DFT results

## SmRu2P2 (I4/mmm), S substituting for P, 10% S
PBEsol results
lattice constant a: 4.000 Å
lattice constant c: 10.09 Å
mean distance from the doped site to its 5 nearest neighbours: 2.430 Å
change in volume per atom: 1.098 %

## CdGeN2 (Pna21), (010) surface, 6.9 Å film
HSE06 results
electron affinity: 4.13 eV